Calculated properties

compound, symmetry, system, theory, result
CoPt3Si8, "Pm-3m, cubic", -, PET-OMAD-S (machine-learned potential), bulk elastic modulus 160 GPa
RhAl6Ge2, "P-62m, hexagonal", -, PET-OMAD-S (machine-learned potential), lowest q = 0 optical phonon frequency ν_opt (minus sign if imaginary) 102.8 cm⁻¹
ScGa2Al2N5, "R3m, rhombohedral", (0001)-plane biaxial strain: -0.5%, HSE, a-axis lattice constant 3.173 Å; cell parameter along the c axis 39.46 Å; mass density 4.465 g/cm3; mean nearest-neighbour (NN) spacing 1.928 Å; shortest N nearest-neighbour distance 1.884 Å; maximum distance from N to its first-shell neighbors 2.123 Å
SrS2, "C2/c, monoclinic", at the lattice parameters of CaS2, r²SCAN, mean nearest-neighbour (NN) spacing 2.360 Å; avg. NN distance at the Sr site (8 neighbors) 2.922 Å